First-principles data

Task: estimate the r2SCAN-L result for tetragonal Mn5Pb2Al (space group I4/mmm).
Answer: DOS within ~0.2 eV of E_F 0.745 states/eV per atom, spin polarization near the Fermi level -27.73 % and highest spin magnetic moment among all atomic sites 3.172 μ_B

Q: What does optB88-vdW give for orthorhombic CsGeI2Br (space group Pmmm)?
A: The E_f is -1.27 eV/atom.

Q: What does HSE06 give for tetragonal Na2PbSiSe4 (space group I-42m)?
A: The calculated VBM–CBM gap is 2.69 eV.

Task: estimate the rMS-RPBEl result for hexagonal Sc3Pd2Sn4 (space group P-6).
Answer: DOS within ~0.2 eV of E_F 0.695 states/eV per atom